DFT results

According to r2SCAN, monoclinic GaAl3N2P2 (space group Pm) ([001] axis strained uniaxially by +3%) has a lattice constant a of 5.632 Å, a lattice constant b of 3.440 Å, a lattice constant c of 6.238 Å, a density of 3.307 g/cm³, a mean distance to the nearest neighbour of 2.040 Å and a shortest distance from P to its first shell of neighbours of 2.290 Å.
According to rVV10, trigonal HfSnPtSe6 (space group P312) has an energy of formation of -0.6 eV/atom.
At the LDA level, RbCdInF6 (space group P312) (remark: doubtful: it includes the strain energy of another functional's geometry) shows an energy of formation of -2.6 eV/atom.
At the WC level, tetragonal W3Fe5 (space group P4/mmm) (at 3 GPa) shows a net moment of 1.1 μB/atom.